Computed values

## Ta2Nb2Pt (space group Cm)
HSE12s results
density of states within about 0.4 eV of the Fermi energy: 0.647 states/eV per atom
formation energy referenced to the I4/m phases of Ta4Pt and Nb4Pt: -2.977 meV per atom

## Sn4ZrS9Te (space group P3m1)
rVV10 results
density of states within about 0.4 eV of the Fermi energy: 0.210 states/eV per atom
VRH shear modulus G: 17.58 GPa
Hill-averaged Young's modulus: 44.86 GPa
C11: 93.82 GPa
C12: 24.30 GPa
C13: 16.35 GPa